Computed values

initially bare rutile GeO2(110), after replacing 8.4 O per nm² by S, 1.07 nm² cell
functional: r2SCAN+rVV10
remark: a rebuilt layer, which a real surface needn't reach; from a provisional projection; sensitive to the slab's thickness
average S–Ge ICOHP of added S bonded to 2 Ge: -6.04 eV
avg. S-Ge bond order from ICOBI, added S on 2 Ge: 0.85